First-principles data

When the (10-10) surface of CoIn (space group P6/mmm) (10.4 Å film) is calculated with r2SCAN meta-GGA, the work function φ is 4.40 eV.
We ran mTASK on a 2D form of Bi$_2$S$_2$Te (space group R3m) (1L) (remark: doubtful) and found that its CBM depth below vacuum is 4.46 eV.